DFT results

A neutral S interstitial in 2H-WS2 (space group P63/mmc) (24-atom cell, W-rich) was studied in r2SCAN (remark: doubtful: it includes the strain energy of another functional's geometry), where its formation enthalpy equals 4.68 eV.

The (100) surface of Mn2CoNi (space group I-4m2) (3.5 Å film) was studied in HSE06, where its electron work function equals 3.50 eV.

A (010) slab of calcium platinum silicide CaPtSi (space group Pnma, no. 62) (4.3 Å thick film) was studied in r2SCAN, where its electronic density of states near the Fermi level (within about 0.2 eV) equals 0.554 states/eV per atom.

the cobalt nickel platinum selenide Co₃NiPt₄Se₁₆ (space group P1, no. 1) was studied in r²SCAN+rVV10, where its heat of formation equals -0.39 eV per atom.

Within HSE12s, the point defect Sb(C) (site 1 of 3) in Cu₂C₃S₃ (space group P1̄, no. 2) (1 out of 12) is found to have an electronic density of states near the Fermi level (within about 0.4 eV) of 0.198 states/eV per atom.

A slab cut parallel to the (110) plane of intermetallic MgNbCo₂ (approx. thickness 11 Å, Ag instead of the outermost Mg) was studied in LDA, where its electron work function equals 4.90 eV.

an intermetallic V₂Pd₃(110) slab (space group I4/mmm, no. 139) (3.8 Å thick film) was studied in HSE06 (remark: doubtful: it includes the strain energy of another functional's geometry), where its surface energy equals 2.02 J/m2.

Within PBEsol, a (112̄0) slab of yttrium palladium arsenide Y₂PdAs₂ (space group P6₃mc, no. 186) (4.2 Å thick film) is found to have an EA of 3.73 eV.

The point defect In(Mo) in TiMoSi₃C₅ (space group P3m1, no. 156) (1 out of 4) was studied in HSE06 (remark: doubtful: the average over energy may be far from the value at the Fermi level itself, and can even change the other way), where its electronic density of states near the Fermi level (within about 0.4 eV) equals 0.134 states/eV per atom.

Within vdW-DF-C09, the neutral point defect Cd(Zn) in cadmium zinc oxide CdZnO₂ (space group P4̄m2, no. 115) (32-atom supercell, elemental reference states) is found to have a formation enthalpy of 1.05 eV.

The neutral point defect P(Ga) (site 2 of 3) in InGa₅P₄As₂ (space group C222, no. 21) (24-atom supercell, elemental reference states) was studied in PBEsol, where its formation enthalpy equals 2.39 eV.

Within GFN1-xTB (tight binding), the point defect Be(O) (site 1 of 3) in γ-Ti₃O₅ (1 out of 20) is found to have an electronic density of states near the Fermi level (within about 0.4 eV) of 1.575 states/eV per atom.

Within SOGGA, a HfGeTe(100) slab (space group P4/nmm, no. 129) (7.7 Å thick film) is found to have an electronic density of states near the Fermi level (within about 0.2 eV) of 0.304 states/eV per atom.

Within LDA, Ca2Cu2Ga (space group C2/c) is found to have an electronic density of states near the Fermi level (within about 0.2 eV) of 0.597 states/eV per atom.

The (010) surface of Mg2CdO3 (space group Cc) (15.1 Å film) was studied in r²SCAN+D3(BJ)-ATM, where its EA equals 3.54 eV.

Within HSE06, Cu₂SbPS₆ (space group Cm, no. 8) is found to have a computed band gap Eg of 1.54 eV.

Hf2Al (space group I4/mcm) was studied in r2SCAN, where its heat of formation equals -0.31 eV per atom.

Within PBEsol, Pt substituting for Au (site 2 of 3) in Sr2Au4InSn3 (space group C222) (1 in 12) is found to have a substitutional energy of -0.36 eV.

Vanadium replacing Mn in scandium manganese rhodium boride Sc₂MnRh₅B₂ (space group P4/mbm, no. 127) (1 out of 4) was studied in PET-OMat-S (machine-learned potential) (remark: not the ground state), where its substitutional energy equals -0.16 eV.

LaYSeS (space group R3m, no. 160) was studied in N12-SX, where its electronic density of states near the Fermi level (within about 0.4 eV) equals 0.337 states/eV per atom.

The neutral point defect Va(Ga) (6-fold site) in intermetallic Y₃Cu₂Ga₉ (space group C2/m, no. 12) (28-atom supercell) was studied in BEEF-vdW, where its electronic density of states near the Fermi level (within about 0.4 eV) equals 0.362 states/eV per atom.

Within rev-vdW-DF2, a 2D sheet of SbSeO (space group C2, no. 5) (1 monolayer) is found to have a valence band maximum below the vacuum level of 5.09 eV.

Within HSE06, the point defect Cd(Al) (4-fold site) in intermetallic SrAl (space group Cmcm, no. 63) (1 out of 16) is found to have a substitutional energy of -0.24 eV.

The neutral point defect Va(Ba) in barium magnesium manganese selenide BaMg₂MnSe₄ (space group P2₁/m, no. 11) (32-atom supercell) was studied in N12 (remark: doubtful: the moment doesn't fit the electron count, so bands are partly filled on this k-mesh), where its total spin magnetic moment of the cell equals 1.333 μ_B and its largest single-site spin moment (m_max) equals 3.851 μ_B.